Within MACE-MPA-0 (machine-learned potential), TaCoCuAl in P4mm is found to have an elastic constant C44 of 98.25 GPa, a Poisson's ratio νH in the Hill approximation of 0.308, a longitudinal wave velocity of the polycrystalline aggregate of 5.291 km s⁻¹, an isotropic aggregate VS of 2.785 km s⁻¹ and an elastic-constant Debye temperature TD of 390.3 K.
A magnesium dopant on a zinc site (Mg_Zn) in YSc2Zn in P4/mmm (1-in-8 replacement) was studied in DFT (r2SCAN), where its density of states within about 0.4 eV of the Fermi energy equals 1.182 states/eV per atom.